Task: estimate the DFT-r2SCAN result for Ge3P4 (P-43m, #215) (temperature: 300 K).
Answer: cubic forces at classical thermal displacements percent of harmonic 16, four phonon percent of heat carrying phonons scattering 7 and tunnelling percent of conductivity 0.00

Task: estimate the HSE06 with spin–orbit coupling result for Ca5Al2Sb6 (Pbam).
Answer: undoped Seebeck coefficient with scattering by density of states (300 K) -345 μV/K, undoped Seebeck coefficient with scattering by density of states (600 K) -124 μV/K and undoped Seebeck coefficient with scattering by density of states (900 K) -19 μV/K